Computed values

r2SCAN+rVV10//rev-vdW-DF2 run on reaction MoO2I2* + B* → MoO2I* + BI* on the Mo(321) surface (remark: the same calculation in rev-vdW-DF2 missed its lab check; only an estimate, as no saddle converged; the top lies below the separated reactants or products) finished: activation barrier from the separately adsorbed reactants = 0.53 eV
r2SCAN+rVV10//rev-vdW-DF2 run on step HF* + O* → OH* + F* on the (211) facet of Rh (remark: the same calculation in rev-vdW-DF2 missed its lab check; a lower minimum lies just before the saddle; the slab's lower magnetic state isn't used; the top lies below the separated reactants or products) finished: activation barrier from the separately adsorbed reactants = -0.13 eV
RPBE//rev-vdW-DF2 run on the reaction CHC* + O* → C2* + OH* on Ru(10-15) (remark: a lower path, on which other bonds change too, may exist) finished: activation barrier from the separately adsorbed reactants = 2.31 eV
RPBE//rev-vdW-DF2 run on NH(ads) + O(ads) → OH(ads) + N(ads) on Al-terminated RuAl(100) (remark: a lower minimum lies just before the saddle) finished: activation barrier from the separately adsorbed reactants = 0.72 eV
r2SCAN+rVV10//rev-vdW-DF2 run on reaction CH3N(C)CH2C* + O* → CH3N(C)CHC* + OH* on the Ni(111) surface (remark: the same calculation in rev-vdW-DF2 missed its lab check) finished: activation barrier from the separately adsorbed reactants = 0.94 eV
RPBE//rev-vdW-DF2 run on reaction CoCl2* + Zn* → CoCl* + ZnCl* on the Co(0001) surface (remark: the saddle is only one stage's, and another may be higher; DFT didn't follow the whole path; the saddle is mainly another motion than the bond's breaking; the top lies below the separated reactants or products) finished: activation barrier from the separately adsorbed reactants = -0.04 eV
r2SCAN+rVV10//rev-vdW-DF2 run on the reaction TaI* + H* → Ta* + HI* on Si-terminated TaSi2(10-12) (remark: the same calculation in rev-vdW-DF2 missed its lab check) finished: activation barrier from the separately adsorbed reactants = 2.98 eV
rev-vdW-DF2 run on reaction Ir(cod)* + O* → Ir* + cyclo[CH(O)CH2CH2CHCHCH2CH2CH]* on Ir(111), cod: 1,5-cyclooctadiene (remark: this method missed its lab check; only an estimate, as no saddle converged) finished: activation barrier from the separately adsorbed reactants = 3.08 eV
optB88-vdW//rev-vdW-DF2 run on surface step AlCl3* + RhCl3* → AlCl4* + RhCl2* on the Al/Rh-terminated (110) face of RhAl (remark: the same calculation in rev-vdW-DF2 missed its lab check; close to its periodic image, so may depend on the cell's size; an earlier saddle may be higher; further bonds break past the saddle; the top lies below the separated reactants or products) finished: activation barrier from the separately adsorbed reactants = -0.04 eV
r2SCAN+rVV10//rev-vdW-DF2 run on reaction Ni(iPr-amd)2* + H* → Ni(iPr-amd)* + HiPr-amd* on Ni-terminated δ-Ni2Si(100) (axes b < a < c), HiPr-amd: N,N'-diisopropylacetamidine, iPr-amd: N,N'-diisopropylacetamidinate (remark: the same calculation in rev-vdW-DF2 missed its lab check; only an estimate, as no saddle converged) finished: activation barrier from the separately adsorbed reactants = 1.45 eV
r2SCAN+rVV10//rev-vdW-DF2 run on surface step AlH(CH3)2Cl* + CoCl* → Al(CH3)2Cl* + CoHCl* on the Al/Co-terminated (110) face of CoAl (remark: the same calculation in rev-vdW-DF2 missed its lab check; the energy of spin polarization is rev-vdW-DF2's; the program warned about an electronic state; may be too high, as its change with spin is borrowed; the path may rise further; only an estimate, as no saddle converged; the slab's lower magnetic state isn't used) finished: activation barrier from the separately adsorbed reactants = 0.65 eV
optB88-vdW//rev-vdW-DF2 run on reaction TaBr* + H* → Ta* + HBr* on Al-terminated Al3Ta(110) (remark: the same calculation in rev-vdW-DF2 missed its lab check; a lower minimum lies just before the saddle; the top lies below the separated reactants or products) finished: activation barrier from the separately adsorbed reactants = 2.08 eV
rev-vdW-DF2 run on the reaction NH3* + F* → NH2* + HF* on N-terminated ε-TaN(10-11) (remark: this method missed its lab check; the saddle has no imaginary mode on a rigid slab; a reactant or product has no intact minimum) finished: activation barrier from the separately adsorbed reactants = 2.02 eV
RPBE//rev-vdW-DF2 run on reaction TiCl4* + Si* → TiCl3* + SiCl* on Si-terminated C54-TiSi2(111) precovered with 8.8 Si per nm², 1.36 nm² surface supercell (remark: the barrier may be too low, as DFT didn't follow the whole path; DFT didn't follow the whole path) finished: activation barrier from the separately adsorbed reactants = 0.43 eV
r2SCAN+rVV10//rev-vdW-DF2 run on the reaction CHCHO* + O* → CHCO* + OH* on W(110) (remark: the same calculation in rev-vdW-DF2 missed its lab check) finished: activation barrier from the separately adsorbed reactants = 2.23 eV
r2SCAN+rVV10//rev-vdW-DF2 run on conversion of adsorbed TiI4 and adsorbed AlH2 into adsorbed AlH2I and adsorbed TiI3 on Al-terminated Al3Ti(110) (remark: the same calculation in rev-vdW-DF2 missed its lab check; may include the slab's own magnetism) finished: activation barrier from the separately adsorbed reactants = 0.25 eV